| formula | case | method | remark | Si 2p initial-state shift referenced to the same atom without the defect [eV] | final-state contribution to the Si 2p core-level shift relative to the same atom without the defect [eV] |
|---|---|---|---|---|---|
| SiO2/strained-Si0.75Ge0.25(001) (in-plane lattice constant of Si) | Si atom (bonded to 2 Si at 2.34 to 2.36 Å and 1 Ge at 2.49 Å; 2.1 Å from the defect's centre; 7.8 Å into the Si0.75Ge0.25 from the interface) at a Si vacancy (charge -1; spin moment 1 μB; 8.9 Å into the Si0.75Ge0.25 from the interface) in a stack | PBEsol ΔSCF on HSE06 geometries | atoms' shifts narrowly missed their lab check; one small model of the interface; the alloy is an ordered stand-in; the frozen core made Si's shifts 12% too large in test molecules | -0.25 | -0.28 |